Computed values

Within ωB97X-D3(BJ), the post-reaction complex of the ligand exchange ZrF4 + Al(C2H5)3 → Zr(C2H5)F3 + Al(C2H5)2F in the gas phase (singlet spin state) is found to have a relative entropy at 298 K and 1 bar (vs. separated reactants) of -167.8 J/(mol K), a bond length d_F–Al of the additional bond between the two reacting species of 1.82 angstrom, a F-Al Mayer bond order (extra bond between the reactants) of 0.58 and a sum of Hirshfeld charges on the atoms of the first reactant of -0.14 e.

the pre-reaction complex for the gas-phase abstraction reaction TiCl4 + CH3 → TiCl3 + CH3Cl (calculated as a doublet) was studied in ωB97X-D3(BJ), where its relative entropy at 298 K and 1 bar (vs. separated reactants) equals -118.9 J/(mol K), its bond length d_Ti–C of the additional bond between the two reacting species equals 2.90 angstrom, its Ti-C Mayer bond order (extra bond between the reactants) equals 0.22, its sum of Hirshfeld charges on the atoms of the first reactant equals -0.09 e and its net spin population on the first reactant fragment equals 0.17.

the product complex of the gas-phase reaction Hf(CH3O)(MeCp)2(CH3) + Si(OH)(NH2)3 → Hf(OSi(NH2)3)(MeCp)2(CH3) + CH3OH (singlet; second reactant: a molecular model of a silanol on nitride; surface modeled: silicon nitride) was studied in ωB97X-D3(BJ), where its relative entropy at 298 K and 1 bar (vs. separated reactants) equals -179.0 J/(mol K) and its sum of Hirshfeld charges on the atoms of the first reactant equals 0.06 e.

the reactant complex of the gas-phase abstraction Rh(C2H4)2(acac) + CH3 → Rh(CH3C(O)CHC(CH2)O)(C2H4)2 + CH4 (doublet; acac: acetylacetonate) was studied in ωB97X-D3(BJ), where its relative entropy at 298 K and 1 bar (vs. separated reactants) equals -145.6 J/(mol K), its bond length d_Rh–C of the additional bond between the two reacting species equals 2.16 angstrom, its Rh-C Mayer bond order (extra bond between the reactants) equals 0.87, its sum of Hirshfeld charges on the atoms of the first reactant equals 0.16 e and its net spin population on the first reactant fragment equals 0.71.